First-principles data

r2SCAN+D4 gives the (0001) facet of titanium [R-3m, no. 166] a surface energy σ of 2.12 J/m^2. When Ti (P63/mmc) is measured, the mean surface energy is 1.7 J/m². r2SCAN meta-GGA predicts that the (010) surface of ScAl7N8 [Cm] has a surface energy σ of 3.23 J/m^2. r2SCAN meta-GGA predicts that the (111) surface of Fe2TaGa [Fm-3m] has a surface energy σ of 2.50 J/m^2. r2SCAN meta-GGA predicts that the (221) facet of SrCaNi2H6 [Fm-3m, no. 225] (no spin) has a surface energy σ of 0.90 J/m^2. r2SCAN meta-GGA gives the (112) facet of TaBeB [I-4m2, no. 119] a surface energy σ of 3.66 J/m^2. r2SCAN meta-GGA predicts that the (10-13) facet of Re2C [P63/mmc, no. 194] has a surface energy σ of 3.96 J/m^2. r2SCAN meta-GGA predicts that the (132) surface of Zn2CoO3 [Imm2] has a surface energy σ of 1.12 J/m^2. r2SCAN+rVV10 gives the (11-1) facet of Cs2MgSnTe4 [C2/c, no. 15] a surface energy σ of 0.26 J/m^2. r2SCAN+rVV10 predicts that the (150) facet of Cu2PaTe3 [Cmcm, no. 63] has a surface energy σ of 0.67 J/m^2. r2SCAN meta-GGA predicts that the (010) facet of MgAl2GeN4 [Pmn21, no. 31] has a surface energy σ of 1.99 J/m^2. r2SCAN meta-GGA predicts that the (001) facet of Ba4SrO4 [I4/m, no. 87] has a surface energy σ of 0.24 J/m^2. r2SCAN meta-GGA predicts that the (001) facet of Sc2Zr [Cmcm, no. 63] has a surface energy σ of 1.37 J/m^2. r2SCAN meta-GGA gives the (0001) facet of KNbO2 [P63/mmc, no. 194] (remark: may be polar) a surface energy σ of 1.99 J/m^2. r2SCAN+rVV10 gives the (01-12) facet of In3Al2BiSb4 [R3m, no. 160] (remark: may be polar) a surface energy σ of 0.71 J/m^2. DFT (PBEsol) predicts that the (21-30) facet of W2ReC3 [P-62c, no. 190] has a surface energy σ of 3.92 J/m^2. r2SCAN+rVV10 predicts that the (101) facet of K2MnV2O7 [P42/mnm, no. 136] has a surface energy σ of 0.59 J/m^2. r2SCAN meta-GGA gives the (12-32) facet of TaNb6Al [R-3m, no. 166] a surface energy σ of 2.46 J/m^2. r2SCAN+rVV10 predicts that the (321) facet of perfluoromethane [I-43m, no. 217] has a surface energy σ of 0.07 J/m^2. r2SCAN+rVV10 gives the (120) facet of tungsten tetrachloride oxide [I4, no. 79] a surface energy σ of 0.13 J/m^2. r2SCAN meta-GGA predicts that the (112) facet of YMnCo4 [I-4m2, no. 119] has a surface energy σ of 1.92 J/m^2. r2SCAN+rVV10 predicts that the (011) facet of Tl2SrTiS4 [P21212, no. 18] has a surface energy σ of 0.33 J/m^2. r2SCAN meta-GGA gives the (20-21) facet of Zr2CN [P63/mmc, no. 194] a surface energy σ of 2.12 J/m^2. r2SCAN meta-GGA predicts that the (0001) facet of SrGa2TiN4 [P3121, no. 152] has a surface energy σ of 1.50 J/m^2. r2SCAN meta-GGA gives the (100) facet of PtPS [Pbcn, no. 60] a surface energy σ of 0.05 J/m^2.